DFT results

Within PBEsol on HSE06 geometries, a substitutional Cu impurity at the Zn site paired with a substitutional S impurity at the O site in zinc oxide (charge +1, spin 1, about Cs symmetry, nucleus: Zn with 3 O at 1.94 to 1.95 Å and 1 S at 2.29 Å, 3.72 Å from the atom with the most spin, mean of 2 alike) (remark: another electronic state than HSE06's) is found to have a ⁶⁷Zn quadrupolar coupling constant CQ of 16.2 MHz and a N↑ − N↓ in the atom's Voronoi cell of 0.015 electrons.